Relaxed structures from a DFT study of these cases:
- a Si dangling bond (backed by three O) with added F near the interface of nitrided SiO2 on Si(110)
- a Si dangling bond (backed by three O) near the interface of nitrided SiO2 on Si(110)

They can include metastable forms and reference structures, such as a clean host or a free molecule. Learned potentials proposed many of the starting structures, and made any amorphous part.

A periodic cell (FH3N8O68Si155), relaxed in r2SCAN:
235
Lattice="10.8886 0 0 0 11.5491 0 -0.726 -0.4287 31.4864" pbc="T T T"
Si 1.325 7.783 0.529
Si 2.54 5.658 0.676
Si 7.75 1.784 0.859
Si 7.962 5.526 0.931
Si 6.67 7.503 0.914
Si 2.81 9.544 0.873
Si 6.539 11.35 0.916
Si 7.958 9.463 1.018
Si 1.249 11.36 0.967
Si 2.352 1.901 1.063
Si 1.083 3.873 1.079
Si 6.504 3.711 1.154
Si 10.779 7.626 2.594
Si 9.321 1.79 2.689
Si 3.828 5.723 2.727
Si 9.349 5.726 2.809
Si 5.3 7.55 2.838
Si 3.789 1.783 2.937
Si 10.605 3.763 2.921
Si 3.959 9.486 2.887
Si 9.356 9.506 2.889
Si 5.219 11.438 2.862
Si 10.729 11.426 2.865
Si 5.101 3.748 2.97
Si 1.134 7.601 4.641
Si 7.975 1.818 4.664
Si 2.486 5.683 4.675
Si 7.974 5.693 4.741
Si 2.511 9.502 4.742
Si 6.623 11.448 4.747
Si 1.145 3.739 4.781
Si 6.609 3.755 4.767
Si 6.61 7.589 4.778
Si 7.973 9.509 4.791
Si 1.15 11.431 4.809
Si 2.487 1.805 4.858
Si 9.315 1.822 6.627
Si 3.866 5.668 6.614
Si 10.677 7.597 6.612
Si 3.893 1.82 6.73
Si 10.678 3.746 6.691
Si 5.25 3.752 6.687
Si 9.323 5.67 6.672
Si 5.229 7.592 6.675
Si 3.874 9.517 6.668
Si 9.312 9.513 6.715
Si 5.248 11.438 6.678
Si 10.666 11.437 6.706
Si 1.153 -0.104 8.615
Si 6.596 -0.11 8.617
Si 2.522 1.817 8.642
Si 7.956 1.818 8.567
Si 1.159 3.741 8.598
Si 6.601 3.749 8.604
Si 2.513 5.67 8.551
Si 7.963 5.674 8.602
Si 1.151 7.594 8.552
Si 6.59 7.589 8.6
Si 2.511 9.521 8.588
Si 7.951 9.512 8.633
Si -0.207 -0.107 10.534
Si 9.322 1.816 10.496
Si -0.203 3.741 10.51
Si 5.232 3.748 10.513
Si 3.866 5.67 10.484
Si 9.326 5.672 10.53
Si -0.201 7.598 10.502
Si 5.225 7.596 10.512
Si 3.866 9.519 10.516
Si 5.234 -0.11 10.553
Si 3.879 1.817 10.565
Si 9.32 9.518 10.552
Si 7.95 1.809 12.415
Si 1.155 3.735 12.428
Si 6.601 3.738 12.418
Si 2.51 5.673 12.409
Si 1.15 7.6 12.441
Si 6.592 7.604 12.428
Si 2.519 9.525 12.447
Si 1.153 -0.105 12.457
Si 6.595 -0.108 12.488
Si 2.523 1.807 12.494
Si 7.949 5.679 12.451
Si 7.961 9.519 12.485
Si 9.282 1.79 14.349
Si -0.276 3.731 14.289
Si 5.22 3.723 14.313
Si 3.911 5.671 14.3
Si -0.219 -0.106 14.368
Si 3.875 1.79 14.44
Si 9.304 5.677 14.385
Si -0.213 7.602 14.379
Si 5.25 7.618 14.352
Si 9.323 9.528 14.417
Si 3.904 9.551 14.358
Si 5.287 -0.109 14.469
Si 1.103 3.746 16.147
Si 2.489 5.635 16.149
Si 6.578 3.708 16.204
Si 1.266 7.622 16.214
Si 6.676 7.645 16.23
Si 1.07 -0.122 16.333
Si 2.409 1.824 16.311
Si 7.942 1.806 16.295
Si 7.907 5.656 16.299
Si 2.54 9.581 16.259
Si 8.069 9.529 16.424
Si 6.609 -0.153 16.476
Si 3.917 5.654 17.965
Si 5.213 7.579 18.01
Si 5.218 3.731 18.09
Si -0.172 3.792 18.078
Si 9.419 5.721 18.081
Si -0.004 7.517 18.146
Si 3.733 1.8 18.24
Si 9.313 1.89 18.197
Si 3.787 9.399 18.247
Si -0.271 -0.053 18.317
Si 5.076 -0.082 18.348
Si 9.474 9.392 18.385
O 0.94 3.989 19.298
O 6.32 4.032 19.317
H 8.445 1.96 19.407
O 3.192 5.843 19.433
O 5.941 7.475 19.481
O 2.744 8.923 19.451
O 0.708 0.248 19.605
O 9.045 5.957 19.698
N 0.644 7.104 19.762
O 8.615 9.042 19.758
O 5.617 0.423 19.879
N 3.146 1.435 19.903
Si 1.84 8.086 20.534
Si 1.645 1.064 20.632
Si 10.27 6.354 20.731
Si 4.602 1.307 20.841
Si 1.034 3.928 20.922
Si 5.987 4.059 20.912
Si 3.432 5.697 21.032
O 4.945 2.861 21.127
Si 5.904 7.153 21.06
O 0.874 2.356 21.275
N 5.175 5.566 21.333
Si 8.534 8.474 21.282
O 2.496 4.437 21.448
O 1.089 9.255 21.383
O 7.414 7.335 21.534
N -0.243 4.894 21.587
O 7.325 3.589 21.714
N 2.81 7.179 21.693
O 9.827 7.584 21.704
O 1.983 0.13 21.894
O 5.13 8.321 21.884
O 8.287 9.78 22.18
O 4.646 0.668 22.317
O 8.226 0.924 22.326
Si 1.691 10.236 22.513
Si 7.792 2.444 22.794
Si 3.792 8.146 22.779
O 3.064 9.561 23.048
Si 8.028 11.044 23.129
Si 9.999 4.513 23.152
O 9.171 3.111 23.358
O 8.97 5.669 23.632
Si 5.495 0.773 23.693
O 6.463 2.121 23.73
O 0.645 10.424 23.695
O 6.518 11.058 23.731
O 0.468 4.489 24.047
O 4.218 7.586 24.242
O 9.037 10.879 24.372
O 6.734 6.855 24.502
O 4.401 0.688 24.893
Si 8.15 6.199 24.912
Si -0.356 10.631 24.914
Si 5.315 6.988 25.278
Si 0.918 5.197 25.422
O 0.78 6.835 25.383
O 4.801 5.531 25.684
O 9.032 7.294 25.678
O 0.041 0.41 25.754
O 2.381 4.642 25.832
F 7.834 4.977 25.864
O -0.235 9.311 25.854
Si -0.377 7.725 26.149
Si 4.124 -0.064 26.302
O 4.943 10.114 26.289
O -0.243 4.775 26.468
Si 3.819 4.689 26.615
O 5.548 7.743 26.705
O 2.595 11.079 26.712
O 4.63 3.295 26.825
Si -0.448 0.814 27.242
O 8.954 0.169 27.387
Si 5.606 9.187 27.422
O 4.725 0.816 27.508
O -0.46 2.395 27.483
O 7.126 9.695 27.64
O -0.275 7.45 27.74
Si -0.204 3.946 27.836
Si 4.843 2.305 28.092
O 3.564 5.329 28.086
Si 1.879 10.747 28.146
O 0.598 0.16 28.303
O 1.472 9.202 28.396
Si 8.192 10.67 28.353
O 1.251 4.173 28.484
O 9.588 4.553 28.858
O 4.79 9.222 28.851
O 6.203 2.296 28.971
Si 0.688 7.884 28.959
O 9.332 9.729 29.006
O 3.635 2.709 29.071
Si 2.309 5.224 29.118
O 1.763 6.726 29.246
O 2.947 11.059 29.34
O 7.436 -0.004 29.481
O 8.605 2.39 29.788
Si 7.255 1.534 29.972
Si 3.986 10.008 30.039
Si 9.122 3.852 30.235
H 2.725 0.986 30.521
N -0.118 8.03 30.489
Si 9.662 9.348 30.538
Si 3.435 3.114 30.623
N 2.642 4.656 30.703
O 8.057 4.801 30.998
O 3.111 9.06 31.033
O 4.969 10.885 30.971
N 2.639 1.74 31.195
O -0.502 3.55 31.17
H 5.068 7.111 31.194
O 8.27 8.946 31.23
O -0.572 10.669 31.23
O 4.885 3.373 31.269

A periodic cell (FH3N8O68Si155), relaxed in HSE06:
235
Lattice="10.8886 0 0 0 11.5491 0 -0.726 -0.4287 31.4864" pbc="T T T"
Si 1.333 7.776 0.548
Si 2.542 5.65 0.693
Si 7.744 1.769 0.874
Si 7.968 5.515 0.946
Si 6.683 7.494 0.94
Si 2.817 9.534 0.895
Si 6.544 11.33 0.938
Si 1.26 11.351 0.997
Si 2.36 1.895 1.074
Si 1.086 3.865 1.097
Si 7.971 9.45 1.05
Si 6.508 3.7 1.175
Si 10.788 7.616 2.609
Si 9.323 1.779 2.7
Si 3.834 5.714 2.741
Si 9.357 5.716 2.824
Si 3.8 1.777 2.946
Si 10.608 3.752 2.938
Si 5.307 7.54 2.857
Si 3.969 9.475 2.907
Si 9.369 9.495 2.915
Si 5.223 11.429 2.88
Si 10.735 11.419 2.886
Si 5.109 3.743 2.992
Si 7.982 1.809 4.674
Si 2.492 5.673 4.687
Si 1.141 7.589 4.654
Si 1.153 3.728 4.793
Si 6.619 3.746 4.783
Si 7.982 5.684 4.753
Si 6.618 7.578 4.793
Si 2.515 9.491 4.755
Si 7.978 9.498 4.807
Si 1.158 11.423 4.824
Si 6.63 11.439 4.761
Si 2.496 1.796 4.866
Si 9.323 1.813 6.634
Si 3.873 5.658 6.621
Si 10.683 7.588 6.621
Si 3.902 1.811 6.737
Si 5.258 3.743 6.698
Si 10.685 3.736 6.699
Si 9.331 5.661 6.681
Si 5.234 7.582 6.685
Si 3.881 9.508 6.676
Si 9.32 9.504 6.726
Si 5.254 11.428 6.686
Si 10.672 11.428 6.716
Si 1.161 -0.113 8.621
Si 2.528 1.808 8.645
Si 7.962 1.809 8.57
Si 1.166 3.732 8.603
Si 6.609 3.74 8.61
Si 2.519 5.66 8.555
Si 7.97 5.665 8.607
Si 1.158 7.585 8.557
Si 6.597 7.58 8.606
Si 2.517 9.511 8.592
Si 7.957 9.503 8.639
Si 6.603 11.43 8.621
Si -0.201 -0.116 10.535
Si 9.329 1.807 10.494
Si -0.197 3.732 10.511
Si 5.237 3.739 10.515
Si 3.873 5.661 10.484
Si 9.333 5.662 10.53
Si -0.195 7.589 10.503
Si 5.231 7.586 10.514
Si 3.873 9.51 10.516
Si 5.239 -0.119 10.553
Si 3.886 1.808 10.565
Si 9.328 9.509 10.553
Si 7.955 1.8 12.408
Si 1.162 3.727 12.426
Si 6.609 3.73 12.415
Si 2.515 5.665 12.405
Si 7.956 5.67 12.448
Si 1.156 7.592 12.439
Si 6.599 7.595 12.425
Si 2.524 9.516 12.443
Si 1.161 -0.113 12.455
Si 6.601 -0.117 12.484
Si 2.529 1.799 12.491
Si 7.966 9.511 12.481
Si 9.287 1.782 14.338
Si -0.271 3.722 14.283
Si 5.226 3.716 14.306
Si 3.918 5.663 14.291
Si 5.256 7.61 14.345
Si 3.911 9.543 14.348
Si -0.214 -0.113 14.36
Si 3.884 1.782 14.432
Si 9.31 5.668 14.378
Si -0.21 7.594 14.372
Si 9.328 9.521 14.409
Si 5.293 -0.117 14.461
Si 1.113 3.738 16.138
Si 2.493 5.628 16.134
Si 6.583 3.701 16.196
Si 1.272 7.615 16.202
Si 6.683 7.638 16.219
Si 2.541 9.575 16.243
Si 1.077 -0.127 16.32
Si 2.417 1.816 16.298
Si 7.944 1.797 16.276
Si 7.913 5.649 16.288
Si 8.072 9.523 16.411
Si 6.611 -0.16 16.466
Si 3.922 5.644 17.949
Si 5.212 7.571 17.992
Si 5.218 3.716 18.077
Si -0.17 3.786 18.063
Si 9.432 5.719 18.065
Si 0.005 7.515 18.136
Si 3.735 1.786 18.231
Si 9.318 1.884 18.17
Si 3.786 9.391 18.227
Si -0.265 -0.053 18.3
Si 5.074 -0.092 18.337
Si 9.481 9.391 18.366
O 0.92 3.983 19.297
O 6.314 4.015 19.304
H 8.453 1.953 19.38
O 3.197 5.835 19.415
O 2.746 8.916 19.43
O 5.925 7.474 19.465
O 0.698 0.261 19.594
O 9.064 5.946 19.681
O 8.622 9.046 19.735
N 0.65 7.104 19.75
O 5.608 0.406 19.868
N 3.145 1.418 19.888
Si 1.851 8.082 20.519
Si 1.643 1.061 20.622
Si 10.277 6.353 20.718
Si 4.598 1.294 20.829
Si 1.033 3.929 20.917
Si 5.98 4.045 20.896
Si 3.436 5.694 21.012
Si 5.904 7.144 21.039
O 4.934 2.851 21.103
O 0.889 2.357 21.271
N 5.177 5.556 21.311
Si 8.533 8.475 21.255
O 2.494 4.444 21.433
O 1.103 9.246 21.373
O 7.416 7.334 21.499
N -0.237 4.9 21.588
O 7.31 3.57 21.701
N 2.824 7.177 21.673
O 9.823 7.585 21.68
O 1.977 0.122 21.88
O 5.141 8.305 21.875
O 8.281 9.779 22.15
O 4.654 0.669 22.31
O 8.232 0.922 22.317
Si 1.701 10.227 22.501
Si 7.791 2.437 22.784
Si 3.802 8.14 22.763
O 3.077 9.556 23.024
Si 9.995 4.516 23.149
Si 8.036 11.038 23.108
O 9.165 3.115 23.338
O 8.963 5.666 23.634
Si 5.504 0.764 23.685
O 6.47 2.11 23.725
O 0.668 10.407 23.694
O 6.53 11.054 23.714
O 0.454 4.484 24.056
O 4.226 7.593 24.231
O 9.054 10.862 24.339
O 6.731 6.844 24.522
O 4.417 0.67 24.89
Si 8.144 6.181 24.919
Si -0.349 10.607 24.899
Si 5.307 6.996 25.281
Si 0.909 5.17 25.438
O 0.774 6.805 25.414
O 4.768 5.552 25.69
O 9.029 7.261 25.698
O 0.041 0.378 25.752
O 2.374 4.616 25.84
O -0.242 9.281 25.828
F 7.828 4.949 25.853
Si -0.384 7.706 26.16
Si 4.141 -0.062 26.31
O 4.997 10.143 26.327
O -0.239 4.732 26.485
Si 3.806 4.697 26.626
O 5.535 7.753 26.703
O 2.622 11.042 26.717
O 4.647 3.326 26.849
Si -0.436 0.778 27.243
O 8.971 0.13 27.396
Si 5.621 9.18 27.448
O 4.7 0.85 27.505
O -0.453 2.357 27.5
O 7.145 9.657 27.686
O -0.288 7.463 27.755
Si -0.201 3.906 27.853
Si 4.845 2.325 28.106
O 3.536 5.338 28.092
Si 1.903 10.718 28.148
O 0.621 0.129 28.291
O 1.488 9.177 28.408
Si 8.203 10.653 28.377
O 1.25 4.141 28.504
O 9.594 4.52 28.871
O 4.797 9.203 28.87
O 6.2 2.289 28.988
Si 0.681 7.876 28.975
O 9.34 9.728 29.048
O 3.644 2.731 29.089
Si 2.295 5.205 29.133
O 1.727 6.697 29.264
O 2.962 11.035 29.347
O 7.441 -0.001 29.481
O 8.597 2.386 29.823
Si 7.25 1.527 29.986
Si 3.993 9.988 30.057
Si 9.123 3.845 30.256
H 2.713 0.981 30.521
N -0.109 8.026 30.514
Si 3.433 3.111 30.642
Si 9.673 9.341 30.573
N 2.639 4.651 30.721
O 8.064 4.802 31.014
O 4.98 10.851 30.993
O 3.112 9.053 31.054
N 2.63 1.734 31.196
O -0.508 3.545 31.198
H 5.087 7.111 31.218
O 4.873 3.359 31.305
O 8.286 8.938 31.268
O -0.559 10.658 31.265

A periodic cell (FH4N8O68Si155, charge -1), relaxed in r2SCAN:
236
Lattice="10.8886 0 0 0 11.5491 0 -0.726 -0.4287 31.4864" pbc="T T T"
Si 1.376 7.751 0.532
Si 7.885 1.679 0.677
Si 2.613 5.64 0.67
Si 8.021 5.497 0.943
Si 6.729 7.468 0.922
Si 2.866 9.509 0.888
Si 6.624 11.302 0.909
Si 2.415 1.884 1.022
Si 1.143 3.86 1.05
Si 8.034 9.421 0.996
Si 1.319 11.334 0.952
Si 6.632 3.615 1.079
Si 9.367 1.745 2.621
Si -0.046 7.585 2.598
Si 3.912 5.671 2.71
Si 9.409 5.687 2.819
Si 5.351 7.524 2.839
Si 5.266 11.414 2.838
Si 3.837 1.76 2.915
Si 5.206 3.688 2.913
Si 10.66 3.717 2.894
Si 4.007 9.458 2.901
Si 9.426 9.468 2.871
Si 10.791 11.398 2.851
Si 8.026 1.784 4.623
Si 1.192 7.559 4.64
Si 2.547 5.636 4.658
Si 8.017 5.657 4.74
Si 6.662 11.421 4.731
Si 2.535 1.775 4.845
Si 1.185 3.702 4.768
Si 6.655 3.716 4.754
Si 6.657 7.559 4.777
Si 2.553 9.473 4.75
Si 8.018 9.482 4.767
Si 1.192 11.403 4.806
Si 9.343 1.793 6.608
Si 3.899 5.636 6.612
Si 10.713 7.566 6.606
Si 3.923 1.791 6.729
Si 5.285 3.72 6.677
Si 10.71 3.716 6.68
Si 9.352 5.641 6.676
Si 5.262 7.564 6.671
Si 3.905 9.491 6.677
Si 9.344 9.486 6.703
Si 5.283 11.412 6.669
Si 10.698 11.411 6.7
Si 2.532 5.645 8.548
Si 2.54 1.794 8.641
Si 7.975 1.794 8.555
Si 1.173 3.717 8.598
Si 6.617 3.724 8.606
Si 7.981 5.65 8.605
Si 1.167 7.57 8.558
Si 6.606 7.566 8.606
Si 2.528 9.498 8.594
Si 7.972 9.489 8.624
Si 1.168 11.423 8.62
Si 6.613 11.416 8.618
Si -0.203 -0.125 10.538
Si 9.323 1.796 10.498
Si -0.2 3.722 10.511
Si 5.236 3.728 10.516
Si 3.867 5.651 10.491
Si 9.327 5.652 10.54
Si -0.197 7.579 10.508
Si 5.228 7.577 10.518
Si 3.866 9.501 10.532
Si 5.237 -0.129 10.556
Si 3.878 1.798 10.575
Si 9.321 9.499 10.555
Si 7.938 1.795 12.418
Si 1.139 3.722 12.441
Si 6.587 3.723 12.433
Si 2.498 5.659 12.417
Si 6.578 7.591 12.442
Si 1.137 -0.118 12.475
Si 6.58 -0.121 12.502
Si 2.51 1.794 12.507
Si 7.937 5.665 12.46
Si 1.135 7.586 12.458
Si 2.506 9.512 12.464
Si 7.949 9.506 12.486
Si -0.306 3.723 14.301
Si 5.196 3.711 14.33
Si 3.886 5.66 14.315
Si -0.248 -0.114 14.385
Si 9.249 1.783 14.365
Si 9.269 5.67 14.405
Si -0.242 7.595 14.395
Si 5.224 7.61 14.366
Si 3.875 9.543 14.386
Si 9.291 9.521 14.428
Si 5.261 -0.117 14.487
Si 3.847 1.781 14.464
Si 1.066 3.742 16.162
Si 6.527 3.703 16.24
Si 2.451 5.632 16.157
Si 1.228 7.617 16.236
Si 2.367 1.817 16.336
Si 7.899 1.802 16.312
Si 7.857 5.655 16.318
Si 6.62 7.647 16.263
Si 2.5 9.58 16.288
Si 1.023 -0.127 16.36
Si 8.021 9.529 16.43
Si 6.557 -0.153 16.51
Si 3.854 5.666 17.992
Si 5.139 7.599 18.044
Si 5.147 3.737 18.127
Si -0.216 3.791 18.093
Si 9.372 5.719 18.095
Si 9.27 1.889 18.213
Si -0.048 7.518 18.168
Si 3.648 1.796 18.297
Si 3.698 9.412 18.312
Si -0.324 -0.059 18.354
Si 5.008 -0.074 18.397
Si 9.422 9.383 18.388
O 0.888 3.989 19.312
O 6.246 4.075 19.342
H 8.388 1.975 19.412
O 3.115 5.87 19.446
O 5.874 7.499 19.504
O 2.628 8.971 19.501
O 0.638 0.238 19.647
O 8.979 5.946 19.704
O 8.544 8.991 19.728
N 0.565 7.132 19.793
O 5.55 0.447 19.917
N 3.057 1.411 19.955
Si 1.72 8.145 20.61
Si 1.558 1.027 20.721
Si 10.195 6.351 20.749
Si 4.523 1.334 20.876
Si 0.973 3.928 20.943
Si 5.902 4.111 20.941
O 4.869 2.895 21.122
Si 3.339 5.739 21.054
Si 5.8 7.217 21.094
O 0.806 2.361 21.299
Si 8.47 8.494 21.285
N 5.083 5.617 21.356
O 2.432 4.453 21.456
O 0.95 9.271 21.478
N -0.305 4.895 21.596
O 7.303 7.412 21.578
O 7.236 3.664 21.75
N 2.703 7.204 21.725
O 9.728 7.563 21.718
O 4.984 8.391 21.866
O 1.827 0.103 21.994
O 8.308 9.847 22.106
O 8.136 0.996 22.202
O 4.53 0.722 22.352
Si 1.449 10.239 22.708
Si 7.73 2.477 22.777
Si 3.672 8.193 22.815
Si 8.014 11.117 23.043
Si 9.961 4.517 23.179
O 2.878 9.549 23.156
O 9.106 3.13 23.358
O 6.473 11.044 23.572
Si 5.468 0.754 23.675
O 6.423 2.113 23.731
O 8.974 5.688 23.691
O 0.398 10.42 23.853
O 0.46 4.449 24.032
O 4.203 7.592 24.227
O 8.977 11.079 24.285
O 6.764 6.927 24.537
O 4.44 0.599 24.916
Si 8.165 6.225 24.994
Si 5.31 6.989 25.249
O 0.808 6.815 25.329
Si 10.252 10.73 25.257
Si 0.936 5.189 25.385
O 4.835 5.5 25.602
O 0.164 0.571 25.664
O 9.085 7.334 25.717
O 2.41 4.668 25.798
H 7.848 5.111 25.896
O -0.092 9.289 25.918
Si -0.296 7.731 26.152
Si 4.254 -0.159 26.329
O -0.225 4.769 26.44
O 5.306 10.188 26.391
Si 3.851 4.691 26.567
F 1.982 2.017 26.674
O 5.441 7.697 26.705
O 2.796 10.765 26.716
O 9.12 10.923 26.678
O 4.688 3.313 26.792
Si 0.597 1.295 27.002
O 4.656 0.824 27.527
Si 5.72 9.079 27.486
O -0.366 2.446 27.595
O -0.132 7.345 27.735
Si -0.153 4.029 27.854
O 7.259 9.314 27.856
Si 4.866 2.311 28.049
O 3.623 5.356 28.043
Si 8.44 10.439 28.006
O 0.881 0.233 28.198
Si 2.029 10.658 28.152
O 1.293 4.293 28.498
O 1.496 9.19 28.503
O 7.789 0.104 28.917
O 6.252 2.263 28.89
O 9.632 4.649 28.86
O 4.817 9.117 28.865
Si 0.741 7.845 28.989
O 9.537 9.697 28.962
O 3.695 2.764 29.051
Si 2.41 5.269 29.122
O 1.892 6.771 29.34
O 3.058 10.997 29.378
Si 7.416 1.452 29.708
O 8.635 2.489 29.753
Si 4.079 9.934 30.057
Si 9.171 3.92 30.222
H 2.827 0.976 30.5
N -0.094 7.971 30.516
Si 9.723 9.329 30.503
Si 3.517 3.119 30.607
N 2.731 4.659 30.705
O 5.118 10.805 30.934
O 8.135 4.878 31.011
O 3.218 9.024 31.1
N 2.738 1.728 31.181
O 4.977 3.367 31.235
O -0.457 3.577 31.156
H 5.132 7.06 31.199
O 8.296 8.984 31.169
O -0.509 10.632 31.236

A periodic cell (FH4N8O68Si155, net moment 1 μB), relaxed in r2SCAN:
236
Lattice="10.8886 0 0 0 11.5491 0 -0.726 -0.4287 31.4864" pbc="T T T"
Si 1.238 7.721 0.559
Si 2.392 5.575 0.669
Si 7.711 1.761 0.824
Si 2.788 9.466 0.847
Si 6.609 7.493 0.944
Si 1.232 11.293 0.917
Si 6.496 11.341 0.948
Si 2.328 1.851 1.012
Si 0.929 3.744 0.967
Si 7.955 5.563 0.954
Si 6.515 3.718 1.12
Si 7.896 9.45 1.063
Si 10.753 7.594 2.635
Si 9.279 1.746 2.663
Si 3.719 5.661 2.718
Si 9.331 5.695 2.837
Si 5.207 7.496 2.832
Si 10.722 11.395 2.841
Si 3.728 1.766 2.925
Si 5.064 3.722 2.922
Si 10.57 3.709 2.902
Si 3.893 9.452 2.89
Si 9.336 9.482 2.9
Si 5.149 11.409 2.868
Si 7.94 1.778 4.645
Si 6.568 3.721 4.735
Si 2.447 5.641 4.698
Si 7.94 5.654 4.745
Si 1.106 7.572 4.666
Si 6.574 11.42 4.741
Si 1.103 3.705 4.771
Si 6.562 7.55 4.755
Si 2.478 9.472 4.757
Si 7.93 9.475 4.782
Si 1.12 11.408 4.801
Si 2.459 1.779 4.865
Si 9.281 1.794 6.614
Si 3.846 5.639 6.616
Si 10.649 7.567 6.623
Si 3.872 1.795 6.731
Si 5.234 3.719 6.675
Si 10.647 3.712 6.686
Si 9.291 5.644 6.675
Si 5.211 7.56 6.672
Si 3.855 9.492 6.67
Si 9.278 9.488 6.707
Si 5.228 11.41 6.686
Si 10.639 11.408 6.698
Si 2.51 1.791 8.647
Si 7.946 1.79 8.567
Si 1.142 3.718 8.588
Si 6.589 3.726 8.592
Si 2.502 5.642 8.554
Si 7.951 5.647 8.61
Si 1.135 7.573 8.554
Si 6.578 7.568 8.595
Si 2.501 9.494 8.592
Si 7.942 9.488 8.636
Si 1.137 11.423 8.606
Si 6.582 11.419 8.621
Si -0.203 -0.129 10.535
Si 9.322 1.798 10.492
Si -0.201 3.719 10.511
Si 5.233 3.724 10.509
Si 3.863 5.652 10.481
Si 9.325 5.653 10.531
Si -0.2 7.576 10.509
Si 5.227 7.573 10.513
Si 3.864 9.502 10.516
Si 5.235 -0.132 10.563
Si 3.875 1.8 10.569
Si 9.319 9.502 10.552
Si 7.965 1.79 12.418
Si 1.165 3.721 12.426
Si 6.611 3.723 12.409
Si 2.523 5.655 12.412
Si 1.16 7.588 12.441
Si 6.606 7.59 12.423
Si 1.165 -0.117 12.456
Si 6.604 -0.119 12.496
Si 2.537 1.79 12.509
Si 7.965 5.658 12.459
Si 2.533 9.508 12.452
Si 7.975 9.504 12.49
Si -0.247 3.713 14.297
Si 5.243 3.707 14.309
Si 3.934 5.661 14.296
Si -0.188 -0.117 14.375
Si 9.304 1.78 14.351
Si 9.328 5.666 14.392
Si -0.189 7.591 14.383
Si 5.277 7.605 14.35
Si 3.931 9.546 14.354
Si 9.346 9.525 14.419
Si 5.314 -0.117 14.487
Si 3.894 1.781 14.458
Si 2.521 5.623 16.146
Si 1.139 3.734 16.153
Si 6.61 3.698 16.19
Si 1.305 7.621 16.204
Si 6.719 7.645 16.215
Si 1.107 -0.123 16.338
Si 7.982 1.795 16.305
Si 7.942 5.643 16.306
Si 2.584 9.575 16.259
Si 2.46 1.811 16.356
Si 8.107 9.53 16.428
Si 6.633 -0.151 16.503
Si 3.964 5.655 17.949
Si 5.277 7.575 18.004
Si 5.271 3.728 18.084
Si -0.124 3.792 18.09
Si 9.461 5.726 18.085
Si 0.048 7.52 18.137
Si 9.355 1.892 18.209
Si 3.839 9.4 18.246
Si -0.213 -0.046 18.333
Si 3.773 1.806 18.311
Si 5.125 -0.087 18.41
Si 9.525 9.4 18.383
O 0.998 4.002 19.289
O 6.402 4.076 19.259
H 8.476 1.948 19.41
O 3.256 5.829 19.415
O 6.037 7.469 19.449
O 2.795 8.912 19.423
O 0.787 0.274 19.591
O 9.109 5.957 19.7
N 0.704 7.118 19.735
O 8.671 9.033 19.739
O 5.653 0.39 19.939
N 3.21 1.439 19.968
Si 1.897 8.094 20.53
Si 1.69 1.068 20.676
Si 10.344 6.369 20.723
Si 4.674 1.319 20.922
Si 1.112 3.945 20.921
Si 6.112 4.079 20.872
Si 3.518 5.692 21.018
Si 5.988 7.169 21.041
O 5.073 2.879 21.065
O 0.917 2.378 21.266
N 5.27 5.575 21.297
Si 8.622 8.504 21.288
O 2.593 4.419 21.421
O 1.159 9.27 21.363
O 7.487 7.38 21.531
O 7.491 3.619 21.599
N -0.136 4.938 21.582
N 2.874 7.169 21.657
O 9.908 7.599 21.686
O 5.181 8.335 21.82
O 1.963 0.138 21.943
O 8.429 0.968 22.241
O 8.453 9.828 22.152
O 4.709 0.778 22.422
Si 1.73 10.224 22.553
Si 7.977 2.484 22.702
Si 3.854 8.149 22.735
O 3.135 9.559 22.987
Si 8.178 11.112 23.085
Si 10.104 4.586 23.158
O 9.328 3.159 23.3
O 6.676 2.212 23.64
O 9.036 5.71 23.619
O 6.658 11.133 23.605
O 0.646 10.27 23.71
Si 5.679 0.885 23.759
O 0.564 4.58 24.057
O 4.265 7.56 24.176
O 9.136 10.956 24.366
O 6.774 6.865 24.496
F 2.737 0.06 24.768
Si 8.178 6.168 24.928
Si -0.287 10.626 24.958
O 4.883 0.931 25.109
Si 5.359 7.062 25.267
Si 0.964 5.231 25.476
O 0.798 6.861 25.464
O 9.046 7.289 25.697
O 0.124 0.409 25.791
H 7.895 5.007 25.778
O 4.855 5.636 25.78
O 2.433 4.707 25.89
O -0.264 9.326 25.938
Si 3.741 -0.033 26.032
Si -0.384 7.737 26.203
O 4.894 10.374 26.312
O -0.208 4.719 26.479
O 5.535 7.937 26.611
Si 3.864 4.781 26.685
O 2.518 10.518 26.838
O 4.7 3.415 26.908
Si -0.387 0.784 27.279
O 3.69 1.055 27.272
O 9.018 0.125 27.39
Si 5.521 9.37 27.361
O -0.474 2.366 27.571
O 7.054 9.826 27.647
O -0.303 7.397 27.786
Si -0.183 3.919 27.868
Si 4.509 2.212 27.974
O 3.543 5.436 28.147
Si 1.84 10.627 28.256
O 0.625 0.15 28.369
Si 8.218 10.661 28.352
O 1.261 4.159 28.526
O 5.811 1.677 28.808
O 1.306 9.18 28.761
O 4.754 9.255 28.829
O 9.625 4.558 28.898
O 9.271 9.614 29.003
O 3.542 2.864 29.084
Si 0.569 7.797 29.075
Si 2.305 5.213 29.171
O 1.661 6.665 29.395
O 2.89 11.025 29.471
O 7.641 0.008 29.575
O 8.027 2.708 29.592
Si 7.03 1.472 29.876
Si 3.975 9.976 30.058
Si 8.951 3.876 30.191
H 2.808 0.981 30.545
Si 9.558 9.272 30.549
N -0.305 7.889 30.579
Si 3.452 3.135 30.65
N 2.627 4.648 30.776
O 8.112 4.972 31.046
O 4.991 10.836 30.983
O 10.084 3.212 31.148
O 3.174 8.986 31.096
N 2.733 1.721 31.247
O 4.957 3.383 31.194
H 5.06 7.077 31.189
O 8.139 8.958 31.234
O -0.627 10.576 31.235
